Calculated properties

MACE-MPA-0 (machine-learned potential) gives ordered Ga0.5Al0.5P [R3m, no. 160] (R3m order with 50% unlike pairs) an E − E(R3m order, 25% unlike pairs) of 2.351 meV atom⁻¹.